Simulation summary

Calculations on CsScO2 [R-3m] with OFR2 yield a conduction-band effective mass of 0.44 m0.
Calculations on tetragonal CaSrRb2As2 [P-4m2] with BEEF-vdW yield a conduction-band effective mass of 0.22 m0.
With GGA-PBEsol, we obtain for tetragonal HgBeSiGeAs4 [I-4] (1/1 SL) a conduction-band effective mass of 0.22 m0.
Calculations on orthorhombic ordered Ba0.5Ca0.5O2 [Cmmm] (1/1 SL) with GGA-PBEsol yield a conduction-band effective mass of 0.65 m0.